Calculated properties

compound & symmetry & case & method & remark & result \\
\hline
Ga-Zn-O in the amorphous phase (Ga:Zn at. ratio 1:2) & - & Ga atom (bonded to 4 O; 3.60 Å from the defect) at an O vacancy with one H 2.4 Å away (charge -1; as H on metal; the missing O was bonded to 1 Ga and 3 Zn; the metals nearest to the vacant site are Zn at 1.6 Å, Ga at 1.8 Å, Zn at 2.0 Å, Zn at 2.5 Å and Zn at 3.5 Å) & DFT (r2SCAN) & such values missed their lab check; a learned potential made the glass; metals trap two of the electrons, and in HSE06 such forms are almost never as stable as charge +1 & ⁷¹Ga quadrupole coupling constant (C_Q) 12.5 MHz; asymmetry ηQ of the quadrupole coupling tensor 0.49 \\
Ga-Zn-O in the amorphous phase (Ga:Zn at. ratio 2:1) & - & 12 O atoms (those within 4 Å of the defect) at an O vacancy (charge +2; the missing O was bonded to 2 Ga and 1 Zn; nearest metals Ga at 1.9 Å, Ga at 2.1 Å, Zn at 2.5 Å, Ga at 3.4 Å and Ga at 3.5 Å) & DFT (r2SCAN) & not checked against measurements; a learned potential made the glass; without the cell's charged background, about 0.2 eV higher per unit of positive charge & average initial-state O 1s core-level binding energy shift relative to the same atoms in the defect-free structure 0.42 eV \\
boron nitride (BN) & F-43m & Si on the B site complexed with Si on the B site (SiB–SiB), ground-state configuration in each charge state & hybrid DFT (HSE06) & not checked against measurements & (+/0) thermodynamic transition level above the valence band edge 4.38 eV; dε(+1/0)/dP, referenced to the VBM 4 meV/GPa; pressure derivative of the (+1/0) level depth below the conduction-band minimum -1 meV/GPa \\
extra Sc atom in organosilicate glass (SiCOH) with one methyl group to three Si & - & q = +1, midgap Fermi level, mean over the most stable site in each supercell & PBEsol on r2SCAN geometries & not checked against measurements; the glass is a bond-switching model & formation energy in the Sc-rich limit (bulk Sc reference) -0.44 eV; solution energy relative to a free Sc atom -4.98 eV \\
bare Ni(111) substrate & - & ordered monolayer of the phosphonic acid C18H39O3P (R-PO(OH)2 → RPO3* + H2, R = octadecyl), 3.85 molecules/nm², 1 per cell & optB88-vdW on rev-vdW-DF2 geometries & not checked against measurements; uncertain by about 0.2 μB & Δμ_spin of the ferromagnetic slab (coated − uncoated) 0.5 μB per molecule \\
gallium mononitride (GaN) & - & P on the N site complexed with Li on the Ga site (PN–LiGa), charge +1, spin 1/2, about C1 symmetry, nucleus: Ga with 3 N at 1.92 to 1.95 Å and 1 P at 2.33 Å, 2.33 Å from the atom with the most spin, mean of 2 alike & hybrid DFT (HSE06) & this charge is never the stable one & e²qQ/h for ⁶⁹Ga 25.1 MHz; asymmetry of the EFG tensor 0.33; Voronoi spin population of the atom 0.031 electrons; s-projected spin magnetization within the atom's PAW sphere 0.001 electrons; p-orbital spin population in the atom's PAW sphere 0.013 electrons; atomic d spin population ρd (PAW sphere) 0.007 electrons \\
clean anatase TiO2(101) & - & reaction SiH2Cl2 → SiH2Cl* + Cl* (dissociative adsorption), 1.16 nm² surface cell & RPBE//r2SCAN+rVV10 & r2SCAN+rVV10 missed its lab check on barriers; other bonds change too & forward barrier from the adsorbed state 0.23 eV; transition state energy ETS referenced to the non-interacting reactants 0.52 eV; reverse barrier, transition-state energy minus that of an intermediate 0.61 eV; largest energy rise from any state to any later state along the reaction coordinate 0.52 eV \\
cleavage by aqueous HF of the W–N bond in a WO2(OH)-NHWO2OH cluster modeling the oxidized surface of tungsten nitride & - & 3 added explicit waters, c(etchant) = 1 mol/L, via initial addition of the new group to the metal & r2SCAN-D4/SMD//B3LYP-D4 & this method missed its lab check; the change with temperature is unreliable; the metal has fewer neighbors than in many solids, so may react far more easily than its film; the metal may hold too few waters; ωB97M-V's barriers on metals are below measured ones; forms with a further bridge, which can be much lower, were left out & log10 of the Eyring rate constant per bond (s⁻¹) at 80 °C and 1 M etchant 11.5 \\
dissociation of adsorbed MoI4 into adsorbed MoI3 and I on NH-precovered Mo(110) (10.7 NH per nm²) & - & 1.12 nm² surface supercell & RPBE//rev-vdW-DF2 & the barrier may be far too high, as the path may not begin at the reactant's lowest pose; the layer rearranges into a higher form than its reference, and a lower one may exist & transition-state energy relative to the gas-phase reactant -0.01 eV \\
the reaction Ru(tmm)(CO)3* → Ru(CH2C(CH)CH2)(CO)3* + H* on Al-terminated RuAl(100) precovered with 3.1 CH3CH(CH2)CH3 per nm² & - & 1.61 nm² cell, tmm: trimethylenemethane & harmonic transition-state theory on rev-vdW-DF2 & this method missed its lab check on clean surfaces' barriers; may be too fast, as any rise to the separated fragments isn't counted & log10 of the forward rate constant in s⁻¹ at 200 °C -0.4; log10 of the forward rate constant in s⁻¹ at 300 °C 1.8; log10 of the forward rate constant in s⁻¹ at 400 °C 3.4; base-10 logarithm of the reaction probability per incident gas molecule at 300 °C, if not blocked by the layer -7.9 \\
(OH + H)/Si(100)-(2×1) with one pair on every dimer and all pairs oriented alike along the row & - & band of the Si-O stretch of O bonded to Mo and Si (mixed with the symmetric Mo-O stretch of O bonded to Mo and Si; the higher in wavenumber of 2 such; one mode per cell) at the reacting site after the step O-H* + O-MoO2Cl* → (O)2MoO2* + HCl (earlier: MoO2Cl2 binds at O-H and loses Cl as HCl), 1.2 nm² supercell & r2SCAN+rVV10 & the product may have lower forms & harmonic frequency 846 cm^-1; harmonic wavenumber ν̃ of the deuterated analogue (D instead of H) 845 cm^-1 \\
In-Zn-O in the amorphous phase (In:Zn at. ratio 5:1) & - & In atom (bonded to 6 O at 2.09 to 2.62 Å), quenched, defect-free, sample ID 7 & HSE06 on r2SCAN geometries & such values missed their lab check, which had only other elements; a learned potential made the glass & ¹¹⁵In quadrupolar coupling constant C_Q -311 MHz \\
gas-phase reaction TiF4 + CH3CH2OH → Ti(CH3CH2O)F3 + HF & - & - & CCSD(T)//ωB97X-D3(BJ) & the same calculation in ωB97M-V missed its lab check on activation energies; the saddle lies below the separated products; its basis overbinds saddles with such heavy atoms, so the barrier is probably too low & Δ‡H at 298 K (singlet PES, referenced to separated reactants) 6.0 kJ mol⁻¹ \\
a-InGaZnO (In:Ga:Zn = 2:1:3) & - & Zn atom (with a share of the trapped electrons; neighbours O at 1.95 and 2.01 Å; nearest metal Zn at 2.43 Å; 1.57 Å from the defect) at an O vacancy (charge 0; the missing O was bonded to 1 In, 1 Ga and 2 Zn; nearest metals Zn at 1.6 Å, Zn at 1.6 Å, In at 2.0 Å, Ga at 2.3 Å and Zn at 3.3 Å) & DFT (r2SCAN) & such values missed their lab check; a learned potential made the glass & zinc-67 quadrupolar coupling C_Q 36.5 MHz; asymmetry ηQ of the quadrupole coupling tensor 0.43 \\
Ce-doped m-HfO2 (P21/c), 12.5 cat% Ce & - & +2% biaxial strain relative to the polar phase's (111) plane, lowest-energy orientation for this phase, one Hf28Ce4O64 SQS cell & r2SCAN+rVV10 & not checked against measurements & total energy relative to the ferroelectric orthorhombic (Pca2_1) film 6.3 meV per formula unit \\
a-InGaZnO (In:Ga:Zn = 3:2:1) & - & Ga atom (bonded to 4 O at 1.82 to 1.89 Å) (the higher in coupling of 2 such), quenched, defect-free, sample ID 5 & DFT (r2SCAN) & such values missed their lab check; a learned potential made the glass; the sign means little, as η is near 1 & ⁷¹Ga quadrupole coupling constant (C_Q) -10.6 MHz; asymmetry ηQ of the quadrupole coupling tensor 1 \\